Computed values

| Compound | Symmetry | Functional | Remark | Decomposition energy per O2 released [eV per molecule] |
|---|---|---|---|---|
| Co8(AsPO7)(P2O7)3 | P1 | r2SCAN+U | the crystal is unstable | 2.42 |